With r²SCAN+rVV10, we obtain for the etch step (*O)3Si(CH3) + HF(g) → (*O)3SiF + CH4(g) (HF replacing CH3) on a-SiO2 (4.1 Si-CH3/nm²) (scission of the 1.84 Å bond at the Si with starting bonds Si-O 1.61, 1.64, 1.66 Å and Si-C 1.84 Å, in-plane cell area 1.45 nm²) (remark: may include the release of crowding strain; one patch of a glass that a learned potential made; one site of one small amorphous model) a highest occupied energy level of the slab relative to vacuum after the reaction step and removal of any gaseous product of -7.38 eV, a vacuum-aligned lowest unoccupied level of the product slab, free of gaseous products of -1.38 eV and a dipole moment change Δμz per cell (z pointing out of the surface, after minus before the step, any volatile product removed) of -0.23 e Å.
Calculations on Si(100)-(2×1), with one NH2 and one H on each dimer, and every NH2 on the same side of the row (1.18 nm² cell) with HSE06-D3(BJ)//r²SCAN+rVV10 yield a HOMO level of the slab relative to vacuum of -4.82 eV and an E_CBM − E_vac of the slab of -2.85 eV.